First-principles data

Compound  Space group  System  Theory  Calculated bandgap [eV]  measured
NiSe  P4_2/mnm, tetragonal  -  N12-SX  0.0  -
TiZnNa2SSe3  Cm, monoclinic  -  DFT (PBEsol)  0.6  -
NiGeO3  R-3, rhombohedral  (11-20) surface plane, t_film = 4.9 Å  HSE06 hybrid DFT  3.2  -
CoPd2PtNi8B4  Cm  -  PBEsol+DMFT  0.0  -
Sn2Ni3  R-3m, rhombohedral  -  HISS  0.0  -
TiInF5  Imm2, orthorhombic  (010) surface plane, t_film = 4.5 Å  DFT (PBEsol)  2.5  -
Pd2ScMg2  P-3m1, trigonal  (11-20) surface plane, t_film = 9.0 Å  r2SCAN+SOC  0.0  -
Rh7V3  C2/m, monoclinic  (100) surface plane, t_film = 13.3 Å  HSE06 hybrid DFT  0.0  -
MoZrGe  Pnma, orthorhombic  (100) surface plane, t_film = 10.5 Å  r2SCAN meta-GGA  0.0  -
Na2KSb  Fm-3m, cubic  (110) surface plane, t_film = 13.6 Å  HISS  1.1  bulk Na2KSb (Fm-3m): band gap 1.0 eV
Ga3InAs3P  Cm, monoclinic  -  HSE06 hybrid DFT  1.2  -
Co2VSi3  R3m, rhombohedral  (11-20) surface plane, t_film = 3.7 Å  DFT-LDA  0.0  -
TaTi  P4/mmm, tetragonal  (101) surface plane, t_film = 10.3 Å  r2SCAN meta-GGA  0.0  -
PdRhLaP2  P4/nmm, tetragonal  (100) surface plane, t_film = 4.2 Å  r2SCAN meta-GGA  0.0  -
Sn4AgSe5  I4/m, tetragonal  -  PBEsol+D3  0.0  -
Ag8Y3  C2/m, monoclinic  (110) surface plane, t_film = 7.6 Å  HISS  0.0  -